Calculated properties

hybrid DFT (HSE06) predicts that RbFeGaF6 in P312, no. 149 (shear strain of +2.4% between the [0001] and [1-100] directions) has a net magnetic moment μ of 0.4 μB per atom.

hybrid DFT (HSE06) gives MnSnSb2O8 in Cmmm (remark: not the ground state) a net magnetic moment μ of 0.4 μB per atom.

r²SCAN+rVV10 gives V2TaNbO8 in Cmm2, no. 35 (in the ferromagnetic phase) a net magnetic moment μ of 0.3 μB per atom.

hybrid DFT (HSE06) gives VWMoSe6 in P3m1 (on the lattice of NbWMoSe6) a net magnetic moment μ of 0.1 μB per atom.